Simulation summary

r²SCAN+D3(BJ) gives Cs2MoOCl5 (I4mm) a net spin moment of 0.1 μB per atom. SCAN+rVV10 predicts that the (101) surface of MnFe2Ni3 (P4/mmm) (9.5 Å film) has a net spin moment of 1.9 μB per atom.